compound	symmetry	case	method	remark	result	observed
ordered WS1.5Se0.5	Pmn21	-	DFT (LDA)	doubtful	mean electron mass 0.47 electron masses	-
ordered Sn0.5Ge0.5O2 (010)	P21212	slab thickness = 10.2 Å	DFT-PBEsol	-	calculated smallest direct gap 1.378 eV	-
PdLi2O2 (010)	Immm	slab thickness = 3.8 Å	HSE06@PBE	-	ionization potential 5.05 eV	-
1T-SnSe2	P-3m1	2D form, 5 layers thick	PBE+D3(BJ)	-	electron affinity 5.30 eV	SnSe2 (P-3m1): electron affinity = 5.18 eV (n-type)